First-principles data

DFT (r2SCAN) run on (1-11)-oriented ordered Ca4Hf0.125Ti0.875N4 surface [P1] (remark: may be polar) finished: surface energy = 1.28 J/m²
DFT (r2SCAN) run on (010)-oriented Cu2Mo3Se4 surface [P-1] finished: surface energy = 0.23 J/m²